r2SCAN+rVV10 gives (0001)-oriented wurtzite GaN between shorted (111)-oriented platinum electrodes (8 cation layers, fcc platinum pseudomorphic to the film, single ferroelectric domain, abrupt junctions) (remark: not checked against measurements) an out-of-plane polarisation at the film centre normalised to the bulk value of 100 %.
r2SCAN+rVV10 gives a polar Pca2_1 Hf0.5Zr0.5O2(111) slab between the (0001) faces of two ruthenium electrodes shorted together (6 cation planes thick, ordered alloy, hcp Ru strained to fit the film, abrupt single-domain model, polarization counted from cubic fluorite, with Al in place of all the outermost cations and 1/2 O removed for each outermost cation at its top interface, polarized toward the top interface) (remark: not checked against measurements) an out-of-plane polarisation at the film centre normalised to the bulk value of 97 %.
r2SCAN+rVV10 gives (001)-oriented o-Hf0.5Zr0.5O2 (Pca2_1) between two shorted LaNiO3(001) electrodes terminated by LaO planes (8 cation planes thick, ordered alloy, cubic perovskite LaNiO3 strained to fit the film, abrupt single-domain model, polarization counted from cubic fluorite) (remark: not checked against measurements; the electrode is strained by up to 6.2%; an electrode reconstructed) an out-of-plane polarisation at the film centre normalised to the bulk value of 96 %.
r2SCAN+rVV10 gives a polar Pca2_1 Hf0.5Zr0.5O2(001) slab between the (110) faces of two tungsten electrodes shorted together (8 cation planes thick, ordered alloy, bcc W strained to fit the film, single domain, polarization counted from cubic fluorite, with Si in place of all the outermost cations at its top interface, polarized toward the top interface) (remark: not checked against measurements) an out-of-plane polarisation at the film centre normalised to the bulk value of 96 %.
r2SCAN+rVV10 predicts that (0001)-oriented wurtzite GaN between shorted (111)-oriented palladium electrodes (8 cation layers, fcc palladium pseudomorphic to the film, single ferroelectric domain, abrupt junctions) (remark: not checked against measurements) has an out-of-plane polarisation at the film centre normalised to the bulk value of 100 %.
r2SCAN+rVV10 gives a shorted capacitor of tetragonal (P4mm) PbTiO3 (001) between SrO-ended SrRuO3(001) electrodes (17 cation planes thick, ending in TiO2, cubic perovskite SrRuO3 strained to fit the film, abrupt single-domain model, with Hf in place of all the outermost cations at its top interface, polarized toward the top interface) (remark: not checked against measurements; a band edge is near the Fermi level in r2SCAN+rVV10, so carriers may spill into the film) an out-of-plane polarisation at the film centre normalised to the bulk value of 65 %.
r2SCAN+rVV10 predicts that a capacitor stack at 0 V (film: wurtzite Al0.75Sc0.25N (0001), both electrodes: Hf (0001)) (monodomain film with 8 cation planes, chemically ordered with the minority cation in zigzag chains, lattice mismatch taken up by straining the hcp Hf) (remark: not checked against measurements; an interface reacted) has an out-of-plane polarisation at the film centre normalised to the bulk value of 102 %.
r2SCAN+rVV10 gives a metal-ferroelectric-metal stack of (001)-oriented P4mm PbTiO3 and V(001) electrodes at zero bias (TiO2-terminated film of 17 cation planes, bcc V electrodes coherently strained to the film, sharp interfaces, monodomain) (remark: not checked against measurements; the electrode is strained by up to 7.9%; carriers spilled into the film in r2SCAN+rVV10, so barriers and fields reflect a pinned band edge, not the interface) an out-of-plane polarisation at the film centre normalised to the bulk value of 96 %.
r2SCAN+rVV10 gives a slab of hexagonal wurtzite Al0.75Sc0.25N(0001) in contact on both sides with the B-terminated surface of short-circuited ZrB2(0001) electrodes (monodomain layer 8 cation planes thick, lower-fraction cation ordered into zigzag chains, abrupt junctions, ZrB2 (AlB2 prototype) strained to be commensurate with the layer) (remark: not checked against measurements) an out-of-plane polarisation at the film centre normalised to the bulk value of 104 %.
r2SCAN+rVV10 gives a metal-ferroelectric-metal stack of (001)-oriented P4mm KNbO3 and Ir(001) electrodes at zero bias (17 cation planes thick, ending in KO, fcc Ir strained to fit the film, abrupt single-domain model) (remark: not checked against measurements; carriers spilled into the film in r2SCAN+rVV10, so barriers and fields reflect a pinned band edge, not the interface) an out-of-plane polarisation at the film centre normalised to the bulk value of 86 %.
r2SCAN+rVV10 predicts that the short-circuited MoSi2/o-HfO2/MoSi2 heterostructure (polar Pca2_1 phase, Si-terminated electrodes, all layers (001)-oriented) (8 cation planes thick, tetragonal MoSi2 strained to fit the film, abrupt single-domain model, polarization counted from cubic fluorite) (remark: not checked against measurements) has an out-of-plane polarisation at the film centre normalised to the bulk value of 114 %.
r2SCAN+rVV10 predicts that a shorted capacitor of polar (Pca21) Hf0.5Zr0.5O2 (001) between Ti-ended TiN(111) electrodes (6 cation planes thick, ordered alloy, rock-salt TiN strained to fit the film, abrupt single-domain model, polarization counted from cubic fluorite) (remark: not checked against measurements; the film is so thin that its interfaces distort its middle; the film became distorted at an interface) has an out-of-plane polarisation at the film centre normalised to the bulk value of 83 %.